Computed values

Compound & Symmetry & System & Theory & Remark & Transition level above valence band (0/-1) [eV] & Transition level below conduction band (0/-1) [eV] \\
\hline
Rb$_2$TbScTe$_4$ & P2/m & iron incorporated on the scandium sublattice & HSE06 hybrid DFT & 4f levels left out & 0.40 & 1.32 \\